DFT results

formula & space group & functional & remark & calculated energy band gap [eV] \\
\hline
Mg3CdS4 & Cmmm & HSE06 & - & 2.67 \\
MoO$_2$Cl$_2$ & Fmm2 & HSE06 & - & 3.27 \\
GaZn$_3$NaSe$_5$ & P2$_1$2$_1$2$_1$ & HSE06 & - & 2.39 \\
SnSr$_2$S$_3$ & P2$_1$/m & HSE06+D3 & - & 0.72 \\
HfSr$_2$GeO$_6$ & I4/m & G0W0 with spin-orbit coupling & - & 7.06 \\
Sc$_2$Si$_2$O$_7$ & P4$_3$2$_1$2 & HSE06 & - & 6.54 \\
DyNaO$_2$ & R$\bar{3}$m & HSE06 & 4f levels left out & 5.96 \\
TcSn15Ge31Si16O & P1 & r2SCAN & - & 0.11 \\
FeGe$_{16}$Si$_6$O$_{48}$P & C2 & r2SCAN & - & 3.04 \\
SnHgBa$_3$Se$_2$S$_2$F$_4$ & C222$_1$ & HSE06 & - & 2.50 \\
ReCu$_2$Cl$_6$ & R$\bar{3}$ & HSE06 & - & 2.12 \\
CdSHBr & P6$_3$mc & r2SCAN+rVV10 & - & 3.01 \\